Simulation summary

an O vacancy near the interface of nitrided SiO2 on the polar faces of 4H-SiC, 5.4 Å into the amorphous SiO2 from interface 2, the C face, (000-1), of 4H-SiC against nitrided SiO2, at a site bonded to 2 Si
functional: HISS
remark: one site in one model; a metastable level in HSE06; a lower state of another sort isn't counted; the same calculation in HSE06 missed its lab check
transition level above valence band of 4H-SiC (+1/0): 0.98 eV